Computed values

GaAlSSe2 [Cc], (010) surface, 17.2 Å film / HSE06 / calculated electronic band gap: 3.04 eV
MgPb2Sn2Se5 [Imm2], (100) surface, 8.3 Å film / PBEsol / calculated lowest direct bandgap: 0.840 eV
Ba3Cr2S6 [R-3c, #167], neutral Ba-site vacancy (VBa), 44-atom simulation cell / r²SCAN (remark: not the ground state) / mean outward relaxation of the nearest neighbours around the defect: 0.069 Å / largest host-atom relaxation distance: 0.146 Å
HfTe5 [Cmcm], Na substituting for Hf, 1 in 6 / r²SCAN+rVV10 / calculated E_LUMO − E_HOMO: 0.000 eV